compound & space group & theory & cell volume per atom [Å³/atom] \\
\hline
BiCa2Mg2P2SbSr2 & Cm & HSE06 & 29.0 \\
La3Au3Sb2AsH3 & R3 & HSE06 & 20.1 \\